Simulation summary

Calculations on an In atom (bonded to 6 O; to 5 O without the defect; 1.99 Å from the defect) at an O vacancy (charge +2; the missing O was bonded to 2 In and 1 Zn; nearest metals In at 2.0 Å, In at 2.1 Å, Zn at 2.3 Å, Ga at 3.1 Å and Zn at 3.2 Å) in amorphous InGaZnO$_4$ with a low mass density of 5.24 g cm⁻³ with HSE06 on r²SCAN geometries (remark: such values missed their lab check, which had only other elements; a learned potential made the glass; includes a lasting rearrangement of the glass) yield a QCC C_Q for In-115 of 360 MHz. With LAK on r²SCAN geometries, we obtain for an In atom (bonded to 5 O at 2.09 to 2.31 Å) in non-crystalline In-Zn oxide of metal composition In:Zn = 1:2 (pristine, quenched model 1) (remark: such values missed their lab check, which had only other elements; a learned potential made the glass) a QCC C_Q for In-115 of -149 MHz. With HSE06 on r²SCAN geometries, we obtain for an In atom (bonded to 5 O; to 6 O without the defect; 2.68 Å from the defect) at an O vacancy (charge +2; the missing O was bonded to 4 In; nearest metals In at 2.1 Å, In at 2.2 Å, In at 2.5 Å, In at 2.7 Å and Ga at 3.7 Å) in non-crystalline In-Ga oxide of metal composition In:Ga = 1:1 (remark: such values missed their lab check, which had only other elements; a learned potential made the glass) a QCC C_Q for In-115 of -172 MHz. With HSE06 on r²SCAN geometries, we obtain for an In atom (bonded to 5 O at 2.07 to 2.29 Å) in a-In–Ga–Zn–O with cation ratio In:Ga:Zn = 2:3:1 (pristine, quenched model 1) (remark: such values missed their lab check, which had only other elements; a learned potential made the glass) a QCC C_Q for In-115 of -134 MHz. With HSE06 on r²SCAN geometries, we obtain for an In atom (bonded to 5 O; 3.99 Å from the defect) at an O vacancy (charge +2; the missing O was bonded to 2 In and 2 Zn; nearest metals Zn at 1.9 Å, In at 2.2 Å, In at 2.3 Å, Zn at 2.5 Å and In at 3.6 Å) in amorphous In-Ga-Zn oxide (In:Ga:Zn = 3:1:2) (remark: such values missed their lab check, which had only other elements; a learned potential made the glass) a QCC C_Q for In-115 of -180 MHz. Calculations on an In atom (bonded to 6 O at 2.07 to 2.37 Å) in non-crystalline In-Zn oxide of metal composition In:Zn = 5:1 (pristine, quenched model 2) with r²SCAN with semicore states (remark: such values missed their lab check, which had only other elements; a learned potential made the glass) yield a QCC C_Q for In-115 of -171 MHz. With LAK on r²SCAN geometries, we obtain for an In atom (bonded to 5 O; 3.34 Å from the defect) at an O vacancy (charge 0; the missing O was bonded to 2 In and 2 Zn; nearest metals In at 1.4 Å, Zn at 1.8 Å, Zn at 2.6 Å, In at 2.6 Å and Zn at 3.1 Å) in a-In–Ga–Zn–O with cation ratio In:Ga:Zn = 5:1:3 (remark: such values missed their lab check, which had only other elements; a learned potential made the glass) a QCC C_Q for In-115 of 215 MHz. Calculations on an In atom (bonded to 5 O and 1 H; to 6 O without the defect; 1.99 Å from the defect) at an O vacancy holding one H (charge +1; as H on metal; the missing O was bonded to 2 In and 2 Ga; nearest metals Ga at 2.0 Å, In at 2.1 Å, Ga at 2.3 Å, In at 2.7 Å and Ga at 3.3 Å) in non-crystalline In-Ga oxide of metal composition In:Ga = 3:1 with LAK on r²SCAN geometries (remark: such values missed their lab check, which had only other elements; a learned potential made the glass) yield a QCC C_Q for In-115 of -168 MHz. Calculations on an In atom (with a share of the trapped electrons; neighbours O at 2.12, 2.19, 2.20, 2.23 and 2.29 Å; nearest metal Zn at 3.06 Å; 2.15 Å from the defect) at an O vacancy (charge 0; the missing O was bonded to 2 In and 1 Ga; nearest metals Ga at 1.8 Å, In at 2.1 Å, In at 2.6 Å, In at 3.1 Å and In at 3.2 Å) in amorphous In-Ga-Zn oxide (In:Ga:Zn = 10:1:1) with LAK on r²SCAN geometries (remark: such values missed their lab check, which had only other elements; a learned potential made the glass; it may ionize in a larger cell) yield a QCC C_Q for In-115 of -156 MHz and an EFG asymmetry parameter η of 0.62. With LAK on r²SCAN geometries, we obtain for an In atom (bonded to 6 O at 2.10 to 2.55 Å) in a-In–Ga–Zn–O with cation ratio In:Ga:Zn = 2:1:1 (pristine, quenched model 5) (remark: such values missed their lab check, which had only other elements; a learned potential made the glass) a QCC C_Q for In-115 of -99 MHz. Calculations on an In atom (neighbours O at 2.10, 2.14, 2.18, 2.30 and 2.50 Å; H at 1.83 Å; nearest metal In at 3.17 Å; 1.83 Å from the defect) at an O vacancy holding two H (charge +2; as one H on metal and a hydroxyl; the missing O was bonded to 4 In; nearest metals In at 2.1 Å, In at 2.2 Å, In at 2.7 Å, In at 3.1 Å and In at 3.5 Å) in non-crystalline In-Zn oxide of metal composition In:Zn = 2:1 with LAK on r²SCAN geometries (remark: such values missed their lab check, which had only other elements; a learned potential made the glass) yield a QCC C_Q for In-115 of 356 MHz and an EFG asymmetry parameter η of 0.23. With HSE06 on r²SCAN geometries, we obtain for an In atom (bonded to 5 O at 2.09 to 2.22 Å) in a-In–Ga–Zn–O with cation ratio In:Ga:Zn = 2:2:1 (pristine, quenched model 4) (remark: such values missed their lab check, which had only other elements; a learned potential made the glass) a QCC C_Q for In-115 of 131 MHz.